Simulation summary

Q: What does r2SCAN with semicore states give for an O atom (bonded to 4 In at 2.14 to 2.32 Å) in a-In–Ga–Zn–O with cation ratio In:Ga:Zn = 10:1:1 (undefected host, quenched structure no. 2) (remark: such values missed their lab check; a learned potential made the glass)?
A: The quadrupole coupling C_Q of ¹⁷O is 2.38 MHz.

Task: estimate the HSE06 on r2SCAN geometries result for an O atom (neighbours In at 2.13 Å (which has 4 O), In at 2.25 Å (5 O), In at 2.27 Å (5 O), In at 2.39 Å (6 O), In at 2.63 Å (4 O); 3.08 Å from the defect) at an O vacancy holding one H (charge -1; as H on metal; the missing O was bonded to 2 In and 1 Zn; nearest metals In at 2.0 Å, Zn at 2.3 Å, In at 2.5 Å, Ga at 2.8 Å and Ga at 3.4 Å) in a-In–Ga–Zn–O with cation ratio In:Ga:Zn = 3:2:1 (remark: such values missed their lab check; a learned potential made the glass; it may ionize in a larger cell; metals trap two of the electrons, and in HSE06 such forms are almost never as stable as charge +1; the sign means little, as η is near 1).
Answer: quadrupole coupling C_Q of ¹⁷O -3.21 MHz and field-gradient asymmetry η 0.99

Q: What does LAK on r2SCAN geometries give for an O atom (bonded to 2 In and 2 Zn; 3.64 Å from the defect) at an O vacancy holding one H (charge +1; as H on metal; the missing O was bonded to 2 In, 1 Ga and 1 Zn; nearest metals Zn at 1.8 Å, In at 2.0 Å, In at 2.1 Å, Ga at 2.8 Å and Ga at 3.5 Å) in amorphous In-Ga-Zn oxide (In:Ga:Zn = 3:1:2) (remark: such values missed their lab check; a learned potential made the glass)?
A: The quadrupole coupling C_Q of ¹⁷O is 2.38 MHz.

Task: estimate the LAK on r2SCAN geometries result for an O atom (bonded to 3 In; to 4 In without the defect; 3.02 Å from the defect) at an O vacancy holding two H (charge +2; as one H on metal and a hydroxyl; the missing O was bonded to 1 In, 1 Ga and 1 Zn; nearest metals Ga at 1.8 Å, Zn at 2.1 Å, In at 2.1 Å, Ga at 3.0 Å and Zn at 3.6 Å) in a-In–Ga–Zn–O with cation ratio In:Ga:Zn = 2:1:1 (remark: such values missed their lab check; a learned potential made the glass; includes a lasting rearrangement of the glass).
Answer: quadrupole coupling C_Q of ¹⁷O 3.77 MHz

Task: estimate the HSE06 on r2SCAN geometries result for an O atom (of a hydroxyl; neighbours Zn at 2.00 Å (which has 3 O), In at 2.20 Å (5 O), In at 2.36 Å (6 O); H at 0.966 Å; 0.97 Å from the defect) at interstitial H (charge -1; as a hydroxyl; nearest metals Zn at 2.4 Å, In at 2.7 Å, In at 2.8 Å, Zn at 2.9 Å and In at 2.9 Å) in amorphous InGaZnO4 of low density (4.75 g/cm³) (remark: such values missed their lab check; a learned potential made the glass; metals trap two of the electrons, and in HSE06 such forms are almost never as stable as charge +1; includes a lasting rearrangement of the glass).
Answer: quadrupole coupling C_Q of ¹⁷O -6.36 MHz and field-gradient asymmetry η 0.29

Task: estimate the r2SCAN with semicore states result for an O atom (bonded to 4 In at 2.11 to 2.22 Å) in amorphous indium zinc oxide with an atomic In:Zn ratio of 2:1 (undefected host, quenched structure no. 2) (remark: such values missed their lab check; a learned potential made the glass).
Answer: quadrupole coupling C_Q of ¹⁷O -2.37 MHz

Q: What does DFT (r2SCAN) give for an O atom (bonded to 1 In and 3 Zn at 1.99 to 2.16 Å) in a-In–Ga–Zn–O with cation ratio In:Ga:Zn = 2:1:3 (undefected host, quenched structure no. 1) (remark: such values missed their lab check; a learned potential made the glass)?
A: The quadrupole coupling C_Q of ¹⁷O is -2.61 MHz and the field-gradient asymmetry η is 0.60.

Q: What does HSE06 on r2SCAN geometries give for an O atom (bonded to 3 In and 1 Zn; 2.65 Å from the defect) at an O vacancy holding one H (charge +1; as H on metal; the missing O was bonded to 4 In; nearest metals In at 2.2 Å, In at 2.3 Å, In at 2.5 Å, In at 2.7 Å and Zn at 2.9 Å) in amorphous indium zinc oxide with an atomic In:Zn ratio of 5:1 (remark: such values missed their lab check; a learned potential made the glass)?
A: The quadrupole coupling C_Q of ¹⁷O is -2.05 MHz.

Q: What does DFT (r2SCAN) give for an O atom (bonded to 2 In and 1 Ga; 3.58 Å from the defect) at interstitial H (charge -1; as a hydroxyl; nearest metals Ga at 2.4 Å, In at 2.4 Å, Ga at 2.4 Å, In at 2.7 Å and Ga at 2.7 Å) in amorphous indium gallium oxide with an atomic In:Ga ratio of 2:1 (remark: such values missed their lab check; a learned potential made the glass; the structure isn't a minimum in HSE06; metals trap two of the electrons, and in HSE06 such forms are almost never as stable as charge +1)?
A: The quadrupole coupling C_Q of ¹⁷O is 4.37 MHz and the field-gradient asymmetry η is 0.64.

Task: estimate the LAK on r2SCAN geometries result for an O atom (bonded to 4 Zn at 1.91 to 1.99 Å) in amorphous In-Ga-Zn oxide (In:Ga:Zn = 1:3:6) (defect-free, quenched sample 1) (remark: such values missed their lab check; a learned potential made the glass).
Answer: quadrupole coupling C_Q of ¹⁷O 2.72 MHz

Q: What does HSE06 on r2SCAN geometries give for an O atom (bonded to 2 Ga and 1 Zn; to 1 In and 2 Zn without the defect; 3.52 Å from the defect) at interstitial H (charge -1; as a hydroxyl; nearest metals Ga at 2.3 Å, In at 2.4 Å, Ga at 2.6 Å, Zn at 2.6 Å and In at 2.6 Å) in a-In–Ga–Zn–O with cation ratio In:Ga:Zn = 1:2:1 (remark: such values missed their lab check; a learned potential made the glass; metals trap two of the electrons, and in HSE06 such forms are almost never as stable as charge +1; includes a lasting rearrangement of the glass)?
A: The quadrupole coupling C_Q of ¹⁷O is 5.44 MHz.

Q: What does r2SCAN with semicore states give for an O atom (bonded to 3 Ga at 1.88 to 1.91 Å) in amorphous gallium zinc oxide with an atomic Ga:Zn ratio of 2:1 (undefected host, quenched structure no. 2) (remark: such values missed their lab check; a learned potential made the glass)?
A: The quadrupole coupling C_Q of ¹⁷O is 6.31 MHz.

Q: What does DFT (r2SCAN) give for an O atom (bonded to 3 Ga at 1.83 to 2.11 Å) in Ga₂O₃ in the amorphous state (undefected host, quenched structure no. 1) (remark: such values missed their lab check; a learned potential made the glass)?
A: The quadrupole coupling C_Q of ¹⁷O is 4.97 MHz and the field-gradient asymmetry η is 0.52.

Task: estimate the DFT (r2SCAN) result for an O atom (bonded to 2 In and 2 Zn; to 2 In, 1 Ga and 1 Zn without the defect; 2.95 Å from the defect) at an O vacancy (charge +2; the missing O was bonded to 3 In and 1 Zn; nearest metals In at 2.4 Å, In at 2.6 Å, Zn at 2.6 Å, In at 2.7 Å and In at 3.3 Å) in a-In–Ga–Zn–O with cation ratio In:Ga:Zn = 4:1:1 (remark: such values missed their lab check; a learned potential made the glass).
Answer: quadrupole coupling C_Q of ¹⁷O 3.50 MHz and field-gradient asymmetry η 0.50

Q: What does HSE06 on r2SCAN geometries give for an O atom (bonded to 2 In and 2 Zn; 3.21 Å from the defect) at an O vacancy holding one H (charge +1; as H on metal; the missing O was bonded to 4 Zn; nearest metals Zn at 1.7 Å, Zn at 2.0 Å, Zn at 2.4 Å, Zn at 2.6 Å and Zn at 3.4 Å) in amorphous indium zinc oxide with an atomic In:Zn ratio of 1:3 (remark: such values missed their lab check; a learned potential made the glass; includes a lasting rearrangement of the glass)?
A: The quadrupole coupling C_Q of ¹⁷O is 2.12 MHz.

Task: estimate the DFT (r2SCAN) result for an O atom (bonded to 2 Ga and 1 Zn; 2.81 Å from the defect) at an O vacancy holding one H (charge -1; as H on metal; the missing O was bonded to 2 Ga and 1 Zn; nearest metals Zn at 1.2 Å, Ga at 1.8 Å, Ga at 2.2 Å, Zn at 3.1 Å and Zn at 3.6 Å) in a-In–Ga–Zn–O with cation ratio In:Ga:Zn = 1:3:2 (remark: such values missed their lab check; a learned potential made the glass; metals trap two of the electrons, and in HSE06 such forms are almost never as stable as charge +1; includes a lasting rearrangement of the glass).
Answer: quadrupole coupling C_Q of ¹⁷O 5.95 MHz and field-gradient asymmetry η 0.55

Q: What does HSE06 on r2SCAN geometries give for an O atom (bonded to 3 In and 1 Ga; 3.57 Å from the defect) at interstitial H (charge +1; as a hydroxyl; nearest metals In at 2.6 Å, In at 2.7 Å, In at 2.8 Å, Ga at 2.9 Å and In at 3.5 Å) in amorphous indium gallium oxide with an atomic In:Ga ratio of 3:1 (remark: such values missed their lab check; a learned potential made the glass; the sign means little, as η is near 1)?
A: The quadrupole coupling C_Q of ¹⁷O is 2.34 MHz.

Task: estimate the HSE06 on r2SCAN geometries result for an O atom (bonded to 1 In, 1 Ga and 2 Zn at 1.97 to 2.23 Å) in a-In–Ga–Zn–O with cation ratio In:Ga:Zn = 4:2:3 (undefected host, quenched structure no. 5) (remark: such values missed their lab check; a learned potential made the glass; the sign means little, as η is near 1).
Answer: quadrupole coupling C_Q of ¹⁷O 1.37 MHz

Q: What does HSE06 on r2SCAN geometries give for an O atom (bonded to 3 In and 1 Zn; 3.69 Å from the defect) at interstitial H (charge -1; as a hydroxyl; nearest metals Zn at 2.4 Å, Zn at 2.6 Å, Zn at 2.7 Å, Zn at 2.7 Å and Zn at 2.9 Å) in amorphous indium zinc oxide with an atomic In:Zn ratio of 1:1 (remark: such values missed their lab check; a learned potential made the glass; it may ionize in a larger cell; metals trap two of the electrons, and in HSE06 such forms are almost never as stable as charge +1; includes a lasting rearrangement of the glass)?
A: The quadrupole coupling C_Q of ¹⁷O is 2.80 MHz.

Q: What does LAK on r2SCAN geometries give for an O atom (bonded to 3 Zn; 2.78 Å from the defect) at an O vacancy (charge 0; the missing O was bonded to 2 In and 2 Zn; nearest metals In at 1.6 Å, Zn at 1.8 Å, Zn at 2.1 Å, In at 2.3 Å and Ga at 3.7 Å) in a-In–Ga–Zn–O with cation ratio In:Ga:Zn = 5:1:6 (remark: such values missed their lab check; a learned potential made the glass; the sign means little, as η is near 1)?
A: The quadrupole coupling C_Q of ¹⁷O is -2.73 MHz.

Task: estimate the HSE06 on r2SCAN geometries result for an O atom (neighbours Ga at 1.87 Å (which has 4 O), Ga at 1.89 Å (4 O), In at 2.11 Å (5 O); 2.23 Å from the defect) at an O vacancy (charge 0; the missing O was bonded to 3 Ga; nearest metals Ga at 1.5 Å, Ga at 1.6 Å, Ga at 2.3 Å, In at 3.1 Å and Ga at 3.4 Å) in amorphous indium gallium oxide with an atomic In:Ga ratio of 1:5 (remark: such values missed their lab check; a learned potential made the glass).
Answer: quadrupole coupling C_Q of ¹⁷O 5.90 MHz and field-gradient asymmetry η 0.69

Task: estimate the DFT (r2SCAN) result for an O atom (bonded to 3 In; 3.79 Å from the defect) at an O vacancy holding one H (charge -1; as H on metal; the missing O was bonded to 3 In; nearest metals In at 2.1 Å, In at 2.4 Å, In at 2.5 Å, In at 3.2 Å and In at 3.6 Å) in In₂O₃ in the amorphous state (remark: such values missed their lab check; a learned potential made the glass; it may ionize in a larger cell; metals trap two of the electrons, and in HSE06 such forms are almost never as stable as charge +1; includes a lasting rearrangement of the glass).
Answer: quadrupole coupling C_Q of ¹⁷O 5.43 MHz and field-gradient asymmetry η 0.40

Q: What does LAK on r2SCAN geometries give for an O atom (bonded to 2 In and 1 Ga; 2.71 Å from the defect) at interstitial H (charge -1; as H on metal; nearest metals In at 1.8 Å, In at 2.1 Å, Ga at 3.3 Å, Zn at 3.4 Å and In at 3.6 Å) in a-In–Ga–Zn–O with cation ratio In:Ga:Zn = 2:2:1 (remark: such values missed their lab check; a learned potential made the glass; usually not the lowest form at this charge)?
A: The quadrupole coupling C_Q of ¹⁷O is 4.84 MHz.

Task: estimate the LAK on r2SCAN geometries result for an O atom (bonded to 1 Ga and 3 Zn; 3.12 Å from the defect) at interstitial H (charge +1; as a hydroxyl; nearest metals Zn at 2.5 Å, Zn at 2.7 Å, Zn at 2.8 Å, Ga at 2.8 Å and Ga at 3.1 Å) in amorphous Ga-Zn oxide (Ga:Zn = 1:2) (remark: such values missed their lab check; a learned potential made the glass; includes a lasting rearrangement of the glass).
Answer: quadrupole coupling C_Q of ¹⁷O -3.14 MHz

Q: What does LAK on r2SCAN geometries give for an O atom (bonded to 2 Ga and 1 Zn at 1.82 to 2.03 Å) in amorphous In-Ga-Zn oxide (In:Ga:Zn = 1:1:2) (defect-free, quenched sample 5) (remark: such values missed their lab check; a learned potential made the glass)?
A: The quadrupole coupling C_Q of ¹⁷O is 4.92 MHz.

Q: What does HSE06 on r2SCAN geometries give for an O atom (bonded to 1 In and 2 Ga at 1.85 to 2.18 Å) in amorphous In-Ga oxide (In:Ga = 1:2) (defect-free, quenched sample 1) (remark: such values missed their lab check; a learned potential made the glass)?
A: The quadrupole coupling C_Q of ¹⁷O is 5.19 MHz.

Q: What does HSE06 on r2SCAN geometries give for an O atom (bonded to 3 In and 1 Zn at 2.07 to 2.21 Å) in a-In–Ga–Zn–O with cation ratio In:Ga:Zn = 5:1:3 (undefected host, quenched structure no. 2) (remark: such values missed their lab check; a learned potential made the glass)?
A: The quadrupole coupling C_Q of ¹⁷O is -2.80 MHz.

Task: estimate the DFT (r2SCAN) result for an O atom (bonded to 2 Ga and 2 Zn; 2.70 Å from the defect) at an O vacancy holding two H (charge +2; as one H on metal and a hydroxyl; the missing O was bonded to 2 Ga and 1 Zn; nearest metals Ga at 1.8 Å, Zn at 1.9 Å, Ga at 2.0 Å, Ga at 3.2 Å and Ga at 3.4 Å) in a-In–Ga–Zn–O with cation ratio In:Ga:Zn = 1:1:4 (remark: such values missed their lab check; a learned potential made the glass).
Answer: quadrupole coupling C_Q of ¹⁷O 4.08 MHz and field-gradient asymmetry η 0.31

Task: estimate the LAK on r2SCAN geometries result for an O atom (bonded to 3 Ga; 2.92 Å from the defect) at interstitial H (charge +1; as a hydroxyl; nearest metals Ga at 2.5 Å, Ga at 2.5 Å, Ga at 2.7 Å, Ga at 2.7 Å and Ga at 2.8 Å) in a-In–Ga–Zn–O with cation ratio In:Ga:Zn = 1:4:1 (remark: such values missed their lab check; a learned potential made the glass).
Answer: quadrupole coupling C_Q of ¹⁷O 5.48 MHz